F4 Rb1 Y1 in P4/mmm by PET-MAD-S 1.6 (machine-learned potential) => mean phonon thermal conductivity κph at a temperature of 300 K 4.293 W/m·K, phonon thermal conductivity perpendicular to the c-axis at room temperature 5.064 W/m·K, κL,c(300 K) 2.751 W/m·K, mean κ_lat of the monoisotopic crystal at room temperature 4.299 W/m·K
Bi2Sb2SeSTe4 in P2/m by r2SCAN0 (remark: doubtful: it includes the strain energy of another functional's geometry) => E_mix (ref. BiSbSeTe2 and BiSbSTe2, both P2/m) 4.359 meV atom⁻¹
ordered Ga0.75Al0.25P0.5As0.5 in Fmm2, +5.4% shear strain between [010] and [001] by DD-RSH-CAM => computed Eg^dir 1.879 eV
La1 Mg2 Si2 in I4/mmm by DFT (PBEsol) => c-axis resistivity–mean free path product 8.556 10⁻¹⁶ Ω m²
Hf2 Pt1 S1 Se3 Te2 in Cm by SevenNet-l3i5+D3(BJ) (machine-learned potential) => lowest q = 0 optical phonon frequency ν_opt (minus sign if imaginary) 36.51 cm-1
Na2Ag2Br3I in C2 by r2SCAN meta-GGA => average volume per atom 34.1 Å³ per atom
Bi1 Ga2 P1 in P3m1 by SCAN => density of states N(E) averaged over approximately EF ± 0.2 eV 0.143 states/eV per atom
ZnHfPtPd in F-43m by optB88-vdW => density of states N(E) averaged over approximately EF ± 0.2 eV 0.509 states/eV per atom, avg. Fermi velocity vF 5.765 10⁵ m/s